First-principles data

At the r²SCAN level, Mg5Pd4Cu (P4/mmm) shows a R at λ = 450 nm of 56 %, a R at λ = 550 nm of 68 %, a R at λ = 633 nm of 75 % and a R at λ = 650 nm of 76 %.

At the r²SCAN+rVV10 level, InTa₂Se₄ (Imm2, No. 44) shows a calculated bandgap energy of 0.00 eV.

At the r²SCAN level, Mg₅Pd₂Ga₅ (C2/m, No. 12) shows a K_0 of 71 GPa.

According to r²SCAN, MnPdAu₂ (I4̄m2, No. 119) has a d(log moment)/d(log volume) of 0.21 and a K of 149 GPa.